Computed values

Q: What does MACE-MPA-0 (machine-learned potential) give for AlB2-type ZrB$_2$?
A: The lowest zone-centre optic mode frequency (negative when imaginary) is 405.9 cm⁻¹.

Q: What does PBEsol give for CaLiBi (I4/mmm) (on the lattice of CaMgBi)?
A: The lowest zone-centre optic mode frequency (negative when imaginary) is 47.80 cm⁻¹.

Task: estimate the HSE06 result for TaNiGa (F$\bar{4}$3m) (-2% biaxial strain in the (001) plane).
Answer: lowest zone-centre optic mode frequency (negative when imaginary) 196.6 cm⁻¹

Task: estimate the r2SCAN result for Fe4Al3 (I4/mmm) (+4.5% uniaxial strain along [001], other dimensions held).
Answer: lowest zone-centre optic mode frequency (negative when imaginary) 120.5 cm⁻¹

Task: estimate the rVV10 result for Sc$_2$SeTe$_2$ (R$\bar{3}$m) (+0.75% shear strain between [1-100] and [11-20]).
Answer: lowest zone-centre optic mode frequency (negative when imaginary) 50.79 cm⁻¹

Task: estimate the PBEsol result for Mo4N3 (R-3m).
Answer: lowest zone-centre optic mode frequency (negative when imaginary) -39.78 cm⁻¹

Q: What does MACE-MPA-0 (machine-learned potential) give for TaCoIrAl (Pmmm)?
A: The lowest zone-centre optic mode frequency (negative when imaginary) is 76.27 cm⁻¹.

Task: estimate the PBEsol result for InB$_3$N$_4$ (Pm).
Answer: lowest zone-centre optic mode frequency (negative when imaginary) 136.9 cm⁻¹